Formula, Symmetry, System, Theory, Remark, Result
gas-phase DEA channel C2H5Cl + e⁻ → CH2ClCH2⁻ (as loosely bound fragments) + H, -, parent molecule: chloroethane, r²SCAN-D4//ωB97X-D3(BJ), not checked against measurements, thermochemical threshold at 0 K 1.38 eV
Si substituting for Cu at the metastable form of the coincidence interface of Al-terminated θ-CuAl2(001) with Ta-terminated WC-type TaN(0001), -, "one solute atom per 1.08 nm², matched at 3:15 surface cells, rotated by 15°, TaN strained by 0.1% and -3.7%", r2SCAN, "not checked against measurements; an idealized interface, with no sites tried inside the TaN; the clean interface may be only metastable; the fracture surfaces are metastable; a lower, rearranged form isn't counted; the host has moments that may be an artifact; the conductor would break within itself first", "bulk-to-free-surface segregation energy of a substitutional solute, bulk CuAl2 to CuAl2 fracture surface (negative ⇒ segregation favoured) -1.02 eV"
layer of adsorbed SiH3 on Si-terminated HfSi(210) (lattice parameters b < c < a), -, 1.07 nm² cell, optB88-vdW//rev-vdW-DF2, not checked against measurements; at best metastable in rev-vdW-DF2, "average formation energy per adsorbate at a coverage of 7.5 nm⁻², relative to gas-phase SiH4 and H2 -0.43 eV; average formation energy per adsorbate at a coverage of 9.4 nm⁻², relative to gas-phase SiH4 and H2 0.01 eV"
the gas-phase reaction HfCl3(NHEt) → HfCl3 + NHEt, -, -, a collision-limit estimate on CCSD(T)//PBE0-D3(BJ), not checked against measurements, "upper-bound log10 k(p→∞) at 200 °C, with k in s⁻¹ -28.7; upper-bound log10 k(p→∞) at 300 °C, with k in s⁻¹ -20.4; upper-bound log10 k(p→∞) at 400 °C, with k in s⁻¹ -14.6"
amorphous SiO2 film surface with an areal OH density of 4.1/nm², -, "inhibitor layer of benzaldehyde (bound by benzaldehyde + H* → C7H7O*), 1.45 nm² cell", r²SCAN+rVV10, this method missed its lab check on layers' densities and losses; one patch of a glass that a learned potential made; the slab has a lower form; this layer may not form, mean reaction energy of the molecules added between 0 and 0.7 per nm² -0.96 eV; mean reaction energy of the molecules added between 0.7 and 1.4 per nm² -0.49 eV; mean reaction energy of the molecules added between 1.4 and 2.1 per nm² -0.51 eV; mean reaction energy of the molecules added between 2.1 and 2.8 per nm² -0.68 eV; mean reaction energy of the molecules added between 2.8 and 3.4 per nm² -0.49 eV; mean reaction energy of the molecules added between 3.4 and 4.1 per nm² 0.49 eV
gas-phase dissociative ionization e⁻ + Si(OH)(OtBu) → Si(OtBu) + OH⁺ + 2 e⁻, -, -, CCSD(T)//ωB97X-D3(BJ), not checked against measurements, thermochemical threshold at 0 K 18.25 eV
AlN(10-10) with all Al on-top sites singly occupied by NH2 and all N on-top sites by H, -, "gain peak (mostly the C-H stretch of CH3 bonded to N) in the infrared difference spectrum (after less before, reacting groups only, field normal to the surface, 20 cm-1 line width) of the step N-H* + Hf(NEtMe)4 → N-Hf(NEtMe)3* + HNEtMe, 0.9 nm² cell", r²SCAN+rVV10, not checked against measurements; noisy force constants; the product may have lower forms, height-matched single-line IR intensity gained per simulation cell 50 km/mol
Mg2Rh, #139, "averaged over orientations, single crystal with fully diffuse surfaces", PBEsol + a Boltzmann size-effect model, not checked against measurements; its bulk resistivity comes from a calculation that missed its lab check, resistivity at 295 K for a film thickness of 5 nm 18.0 micro-ohm cm; resistivity at 295 K for a film thickness of 10 nm 12.5 micro-ohm cm; resistivity at 295 K for a film thickness of 20 nm 9.47 micro-ohm cm; resistivity at 295 K for a film thickness of 50 nm 7.50 micro-ohm cm
an isolated pair of neutral C and Sr atoms, -, "lowest electronic state found, spin-unrestricted", scalar-relativistic LDA, unlike r2SCAN's, net number of unpaired electrons at 2 Å 2
"polar orthorhombic (Pca21) Hf0.5Zr0.5O2 with Ga on 6.25% of the cation sites, Sc on 6.25% of the cation sites and compensating vacancies on 3.12% of the O sites", -, "stress-free, one quasi-random Hf14Zr14Ga2Sc2O62 cell, single domain, axis 1 the long one and 3 along the polarization as counted from fluorite", PBEsol, not checked against measurements; a more distorted form of the stress-free polar phase is lower, stiffness coefficient C11 307 GPa; stiffness coefficient C22 353 GPa; stiffness coefficient C33 353 GPa; stiffness coefficient C23 123 GPa; stiffness coefficient C13 96 GPa; stiffness coefficient C12 119 GPa
Ni substituting for Pt in free-standing monolayer 1T-PtS2, -, -, dielectric-dependent range-separated hybrid r²SCAN, the defect holds the carrier little better than the perfect sheet does; such values missed their lab check, (−1/−2) double acceptor level above the valence band 3.21 eV; (−1/−2) double acceptor level below the conduction band -0.05 eV; charge-state transition energy E(-1/-2) on the absolute vacuum scale -4.05 eV
Ru(PF2)(PF3)2/Ru(0001), -, -, optB88-vdW//rev-vdW-DF2, the same calculation in rev-vdW-DF2 missed its lab check, "energy of formation from Ru(s), HF(g), PH3(g) and H2(g) -7.99 eV"
gaseous CH2, -, name: methylene, binary-encounter-Bethe (BEB) theory on Hartree-Fock orbitals with an ωB97M-V threshold, -, maximum of the total ionization cross section σ_ion(E) for electron collisions 2.75 Å²
isolated neutral Ag–W diatomic system, -, "lowest electronic state found, relative to the separate atoms", scalar-relativistic PBE0, not checked against measurements, V(r = 0.9 Å) 407.9 eV; V(r = 1 Å) 249.4 eV
gas-phase dissociation MoMeF → MoMe + F, -, -, CCSD(T)//ωB97X-D3(BJ), not checked against measurements, BDE at 0 K 5.15 eV
interstitial chlorine in amorphous indium gallium oxide (In:Ga = 1:2), -, "mean over sites, Fermi level at the conduction band minimum, against ½Cl2", HSE06 (relaxed in HSE06), a learned potential made the glass; not checked against measurements, charged-state formation energy (q = -1) -0.45 eV